formula & symmetry & method & density of states within about 0.2 eV of the Fermi level [states/eV per atom] & mean Fermi velocity [10⁵ m/s] \\
\hline
CrB-type YSi & Cmcm & AM05 & 0.533 & 4.234 \\